When cubic SnTiCaBaO6 (space group F-43m, cubic) is calculated with rigid-ion Morse (force field) (remark: doubtful: the cell and its end members may not have kept one structure), the energy of mixing from Ba2TiSnO6 and Ca2TiSnO6 in the Fm-3m structure is 15.86 meV/atom.